| Compound | Symmetry | Theory | Remark | ⟨ε∞⟩ | Direction-averaged n(0) |
|---|---|---|---|---|---|
| GaAlBP3 | Cm | PBEsol | doubtful | 10.19 | 3.193 |